Simulation summary

| compound | case | method | remark | lower limit of log10 of the uptake rate on TiN(100) over that on Si3N4 at 150 °C | lower limit of log10 of the uptake rate on TiN(100) over that on Si3N4 at 250 °C | lower limit of log10 of the uptake rate on TiN(100) over that on Si3N4 at 350 °C | upper estimate of the log10 relative uptake rate, TiN (100) versus Si3N4, at 150 °C | upper estimate of the log10 relative uptake rate, TiN (100) versus Si3N4, at 250 °C | upper estimate of the log10 relative uptake rate, TiN (100) versus Si3N4, at 350 °C |
|---|---|---|---|---|---|---|---|---|---|
| bare TiN(100) compared with a-Si3N4 terminated by 4.3 NH2 and 4.3 NH groups per nm² | initial uptake of (2,4-dimethylpentadienyl)(ethylcyclopentadienyl)ruthenium after the inhibitor butanethiol (100 Pa; a layer with a one-molecule gap in each cell wherever it stays), P_prec = 10 Pa | transition-state theory on rev-vdW-DF2//r²SCAN+rVV10 (no better than guessing on published processes) | this method missed its lab check on sticking probabilities; first steps on ideal surfaces, not a film's selectivity; one patch of a glass that a learned potential made; the limits are for a further step that takes 1 s or no time; the slab has a lower form; this approach missed its lab check on selectivity; uptake on Si3N4 may be too low; uptake on TiN(100) may be too low | -68.1 | -50.3 | -43.2 | -54.5 | -45.2 | -39.0 |